compound; symmetry; method; result
tetragonal CoNiBa4N4; P4/mmm; DFT (PBE); "maximum local magnetic moment 0.93 μB; net magnetization 0.00 T; absolute spin polarisation at the Fermi level 0.0 %; energy advantage of parallel spin alignment over the best alternative arrangement -7 meV per magnetic atom"
LiNbO3-type NiPbO3; -; r2SCAN+U+rVV10; "maximum local magnetic moment 1.67 μB; net magnetization 0.00 T; energy advantage of parallel spin alignment over the best alternative arrangement -48 meV per magnetic atom"